Simulation summary

Crystal, Space group, System, Theory, Result
pyrite-type GeN2, -, "point defect S_Ge, on 1 of 8 sublattice sites", r2SCAN meta-GGA, a-axis lattice constant 4.709 Å; average distance from the dopant site to its 6 nearest neighbors 2.077 Å; relative change in volume per atom 1.674 %
AgBiF5, "C2/c, no. 15", "point defect Cu_Ag, on 1 of 4 sublattice sites", DFT (PBEsol), a-axis lattice constant 9.151 Å; b-axis length 7.560 Å; lattice parameter c 7.488 Å; average distance from the dopant site to its 4 nearest neighbors 1.874 Å; relative change in volume per atom -2.586 %
hexagonal diamond Si, "P63/mmc, no. 194", "point defect Mn_Si, on 1 of 72 sublattice sites", r2SCAN meta-GGA, a-axis lattice constant 3.837 Å; lattice parameter c 6.342 Å; average distance from the dopant site to its 4 nearest neighbors 2.415 Å; relative change in volume per atom 0.231 %
MgCdZn2O4, Cmmm, -, r2SCAN meta-GGA, a-axis lattice constant 6.215 Å; b-axis length 8.736 Å; lattice parameter c 3.081 Å